Calculated properties

Compound  Space group  System  measured  Functional  Remark  Result
RbIrF6  R-3m, No. 166  -  -  DFT-r2SCAN  doubtful: two programs disagree under PBEsol  R(589 nm) 8.554 %; optical constant n at 589 nm 1.827; optical constant n at 193 nm 2.017; imaginary part of the refractive index at 193 nm 0.045
SnCd3SSe3  I4mm, No. 107  constrained to the SnGe3SSe3 lattice  -  DFT-PBEsol  -  R(589 nm) 39.05 %; optical constant n at 589 nm 3.322; imaginary part of the refractive index at 589 nm 1.767; optical constant n at 193 nm 1.192; imaginary part of the refractive index at 193 nm 1.805
Al  Pa-3  -  Al (Fm-3m): refractive index = 1.24 (at 650 nm, bulk metal)  DFT-r2SCAN  -  R(589 nm) 92.28 %; optical constant n at 589 nm 1.158; imaginary part of the refractive index at 589 nm 7.440; optical constant n at 193 nm 0.120; imaginary part of the refractive index at 193 nm 2.273
AgInTe2  P2_1, No. 4  -  AgInTe2 (chalcopyrite, I-42d): refractive index = 3.4  DFT-PBEsol  -  R(589 nm) 34.04 %; optical constant n at 589 nm 3.253; imaginary part of the refractive index at 589 nm 1.280; optical constant n at 193 nm 1.249; imaginary part of the refractive index at 193 nm 1.978
MnPt2Ni3  Pmmm, No. 47  under 4 GPa pressure  -  DFT-PBEsol  -  R(589 nm) 70.63 %; optical constant n at 589 nm 2.698; imaginary part of the refractive index at 589 nm 4.803; optical constant n at 193 nm 1.323; imaginary part of the refractive index at 193 nm 1.743
V4Mo3Co  P4/mmm, No. 123  -  -  SCAN+rVV10  -  R(589 nm) 60.93 %; optical constant n at 589 nm 3.715; imaginary part of the refractive index at 589 nm 3.975; optical constant n at 193 nm 0.851; imaginary part of the refractive index at 193 nm 2.804
HfRhIn5  P4/mmm  at 0.5 GPa  -  DFT-PBEsol  -  R(589 nm) 54.80 %; optical constant n at 589 nm 3.222; imaginary part of the refractive index at 589 nm 3.269; optical constant n at 193 nm 0.830; imaginary part of the refractive index at 193 nm 2.461
PtRu8  I4/mmm, No. 139  constrained to the PtNi8 lattice  -  DFT-r2SCAN  -  R(589 nm) 76.47 %; optical constant n at 589 nm 3.347; imaginary part of the refractive index at 589 nm 6.164; optical constant n at 193 nm 0.591; imaginary part of the refractive index at 193 nm 3.070
Hf3GeO  Cmcm, No. 63  uniaxially strained by -1.2% along [100]  -  DFT-PBEsol  -  R(589 nm) 49.33 %; optical constant n at 589 nm 3.143; imaginary part of the refractive index at 589 nm 2.765; optical constant n at 193 nm 1.812; imaginary part of the refractive index at 193 nm 1.871
Hg3S2Se  P-4m2, No. 115  -  -  DFT-r2SCAN  -  R(589 nm) 28.14 %; optical constant n at 589 nm 3.037; optical constant n at 193 nm 1.866; imaginary part of the refractive index at 193 nm 1.252
Au2Ag2Ga  P4/mbm, No. 127  -  -  DFT-r2SCAN  -  R(589 nm) 80.45 %; optical constant n at 589 nm 0.961; imaginary part of the refractive index at 589 nm 3.978; imaginary part of the refractive index at 193 nm 1.400
CuAu-type CuInS2  -  uniaxially strained by +1% along [110]  unstrained CuInS2 (chalcopyrite, I-42d): refractive index = 2.6  DFT-PBEsol  -  R(589 nm) 26.23 %; optical constant n at 589 nm 2.833; imaginary part of the refractive index at 589 nm 0.819; optical constant n at 193 nm 1.808; imaginary part of the refractive index at 193 nm 1.770
KBa2O6Cl  R-3m, No. 166  -  -  DFT-r2SCAN  -  R(589 nm) 11.01 %; optical constant n at 589 nm 1.993; imaginary part of the refractive index at 589 nm 0.000; optical constant n at 193 nm 2.410; imaginary part of the refractive index at 193 nm 0.288
W3AgO8  C2/m, No. 12  constrained to the Cr3AgO8 lattice  -  DFT-r2SCAN  -  R(589 nm) 53.33 %; optical constant n at 589 nm 0.784; imaginary part of the refractive index at 589 nm 1.880; optical constant n at 193 nm 1.895; imaginary part of the refractive index at 193 nm 1.058
Al3B4N6As  R3m, No. 160  -  -  DFT-r2SCAN  -  R(589 nm) 9.317 %; optical constant n at 589 nm 1.867; imaginary part of the refractive index at 589 nm 0.124; optical constant n at 193 nm 2.888; imaginary part of the refractive index at 193 nm 0.858
BaNdMn2O6  P4/mmm  -  -  DFT-r2SCAN  -  R(589 nm) 14.83 %; optical constant n at 589 nm 1.699; imaginary part of the refractive index at 589 nm 0.834; optical constant n at 193 nm 1.956; imaginary part of the refractive index at 193 nm 0.635
A7 P  -  -  P (white, I-43m): refractive index = 2.144 (at 589 nm, 298 K)  PBEsol+D3(BJ)  -  R(589 nm) 77.40 %; optical constant n at 589 nm 2.161; imaginary part of the refractive index at 589 nm 5.316; optical constant n at 193 nm 1.313; imaginary part of the refractive index at 193 nm 3.471
InTe-II  -  uniaxially strained by +1% along [110]  -  DFT-PBEsol  -  R(589 nm) 54.91 %; optical constant n at 589 nm 4.751; imaginary part of the refractive index at 589 nm 3.012; optical constant n at 193 nm 1.202; imaginary part of the refractive index at 193 nm 2.220
TiRuAl3  P3m1, No. 156  -  -  DFT-r2SCAN  -  R(589 nm) 46.93 %; optical constant n at 589 nm 3.240; imaginary part of the refractive index at 589 nm 2.538; optical constant n at 193 nm 1.660; imaginary part of the refractive index at 193 nm 2.447
UNi4Zn  F-43m, No. 216  under biaxial strain of +0.8% in the (001) plane  -  DFT-r2SCAN  -  R(589 nm) 60.77 %; optical constant n at 589 nm 3.877; imaginary part of the refractive index at 589 nm 3.968; optical constant n at 193 nm 1.349; imaginary part of the refractive index at 193 nm 2.526
Cs2GeClBr3  Immm, No. 71  -  -  rSCAN  doubtful  R(589 nm) 17.01 %; imaginary part of the refractive index at 589 nm 0.555
V2Al  Cmcm, No. 63  -  -  DFT-PBEsol  doubtful: two programs disagree under PBEsol  R(589 nm) 56.13 %; imaginary part of the refractive index at 589 nm 3.415
WRh3  P63/mmc  -  -  DFT-r2SCAN  -  R(589 nm) 63.51 %; imaginary part of the refractive index at 589 nm 4.203; optical constant n at 193 nm 0.988
NbPd3Ge2  P63/mmc  -  -  DFT-PBEsol  -  R(589 nm) 46.96 %; optical constant n at 193 nm 1.663; imaginary part of the refractive index at 193 nm 2.145
MnB4  Pnnm, No. 58  uniaxially strained by +1.5% along [100]  -  DFT-PBEsol  -  R(589 nm) 41.19 %; optical constant n at 589 nm 4.258; imaginary part of the refractive index at 589 nm 1.148; optical constant n at 193 nm 2.172; imaginary part of the refractive index at 193 nm 1.814
cubic TiAl3  -  under biaxial strain of -1.5% in the (001) plane  -  DFT-PBEsol  -  R(589 nm) 50.95 %; optical constant n at 589 nm 3.225; imaginary part of the refractive index at 589 nm 2.906; optical constant n at 193 nm 0.811; imaginary part of the refractive index at 193 nm 3.165
ordered CdS0.8Se0.2  I4/m, No. 87  uniaxially strained by -2% along [001]  -  DFT-PBEsol  -  R(589 nm) 32.18 %; optical constant n at 589 nm 3.610; imaginary part of the refractive index at 589 nm 0.195; optical constant n at 193 nm 1.426; imaginary part of the refractive index at 193 nm 2.018
WGe2  Pnma, No. 62  -  -  DFT-r2SCAN  -  R(589 nm) 45.66 %; optical constant n at 589 nm 4.869; optical constant n at 193 nm 2.256; imaginary part of the refractive index at 193 nm 3.699
Au5Sn  R32, No. 155  [0001], [1-100] shear strain component = +4.5%  -  revTPSS  -  R(589 nm) 70.56 %; optical constant n at 589 nm 1.739; imaginary part of the refractive index at 589 nm 4.016; optical constant n at 193 nm 1.563; imaginary part of the refractive index at 193 nm 1.685
MgBi2O6  P4_2/mnm, No. 136  (001) biaxial strain, ε∥ = +2%, ε⊥ = 0  -  rMS-RPBEl  -  R(589 nm) 21.20 %; optical constant n at 589 nm 2.557; imaginary part of the refractive index at 589 nm 0.572; optical constant n at 193 nm 2.051; imaginary part of the refractive index at 193 nm 0.639
Ru6CoAu  Pm-3, No. 200  constrained to the Ru6CoCu lattice  -  DFT-PBEsol  -  R(589 nm) 74.12 %; optical constant n at 589 nm 2.458; imaginary part of the refractive index at 589 nm 5.103; optical constant n at 193 nm 0.833; imaginary part of the refractive index at 193 nm 2.238
HfZr2Ni4As4  Pm, No. 6  constrained to the HfZr2Pd4As4 lattice  -  DFT-r2SCAN  -  R(589 nm) 48.50 %; optical constant n at 589 nm 3.208; imaginary part of the refractive index at 589 nm 2.685; optical constant n at 193 nm 1.880; imaginary part of the refractive index at 193 nm 2.129